r2SCAN+rVV10 predicts that a surface Ta atom (bonded to 5 N, and to C of the adsorbate; 0.5 Å below the adsorbate-free surface's top heavy atom; one of 4 alike) beside intact adsorbed MgCp2 on clean c-TaN(100) with a distorted structure (adsorption density 0.65 nm⁻²) (remark: the thin slab distorts; the surface is metastable, as it has a lower form; partly dissociated, with a bond stretched by over 18%) has a shortest Ta–N bond of 2.19 Å, a distance from Ta to its farthest bonded N neighbor of 2.32 Å and a Ta–C(ads) bond length of 2.28 Å.